Calculated properties

| formula | symmetry | case | theory | result |
|---|---|---|---|---|
| Pt$_{2}$ZnAl | P4/mmm, no. 123 | - | r²SCAN+rVV10 | bulk modulus 206 GPa |
| AgBi$_{2}$O$_{6}$ | P4$_{2}$/mnm, no. 136 | - | GGA-PBEsol | formation energy -0.64 eV per atom |
| Tl2Rh2O7 | Fd-3m | - | r²SCAN | largest atomic moment 0.50 μB; magnetisation 0.18 T; size of the spin polarisation at Fermi level 100 %; lead of parallel spins over the best other order 32 meV per magnetic atom |
| Na$_{2}$LiAl$_{2}$(PO$_{4}$)$_{3}$ | I4$_{1}$/acd, no. 142 | - | r²SCAN | bulk modulus 140 GPa |
| YScN$_{2}$ | R$\bar{3}$m, no. 166 | - | r²SCAN+rVV10 | volume 12.9 Å³ per atom |
| Ti5W4O12(PO4)7 | P1 | - | r²SCAN+U | formation energy -2.58 eV per atom |
| GeSi$_{7}$C$_{8}$ | R3m, no. 160 | - | HSE | calculated least direct gap 4.12 eV |
| Ni3Sn-type LaAl3 | P63/mmc | - | r²SCAN | volume 22.4 Å³ per atom |
| Tl2CaO2 | R-3m | - | rev-vdW-DF2 | formation energy -1.68 eV per atom |
| platinum silicide | P6$_{3}$/mmc, no. 194 | - | r²SCAN | shear modulus 63 GPa; Young's modulus 170 GPa |
| KTa(BO$_{3}$)$_{2}$ | Pa$\bar{3}$, no. 205 | - | r²SCAN | bulk modulus 84 GPa |
| Ni4Zn2AlGe | P4/mmm | (113) surface, no spin | GGA-PBEsol | work function 4.69 eV |
| half-Heusler MgPtSb | F-43m | - | r²SCAN | density 9.09 g/cm³; energy above competing phases -101 meV/atom; cohesive energy 4.10 eV/atom; states at Fermi level 0.40 per eV per atom |
| HgZn$_{2}$BeTe$_{4}$ | P$\bar{4}$2m, no. 111 | - | r²SCAN+rVV10 | magnetic moment 0.00 μB per atom |
| Ba$_{2}$SiH$_{4}$ | Imm2, no. 44 | - | r²SCAN+rVV10 | calculated least direct gap 0.70 eV |
| Al4Ge3SiTe4 | R-3m | - | r²SCAN+rVV10 | density 4.28 g/cm³; energy above competing phases 1 meV/atom; cohesive energy 3.82 eV/atom |